Calculated properties

| compound | space group | system | theory | remark | result |
|---|---|---|---|---|---|
| GaAl7N8 | Cm | C on Al's site, an ordered alloy, on the 4b site with 4 N neighbours at a mean 1.89 Å | r2SCAN meta-GGA | - | Bader charge of the C atom (defect charge -2) -0.12 e; Bader charge of the C atom (defect charge -3) -0.42 e |
| HfSiO4 | I41/amd | C on O's site | r2SCAN meta-GGA | this charge state isn't settled | Bader charge of the C atom (defect charge +1) -0.88 e |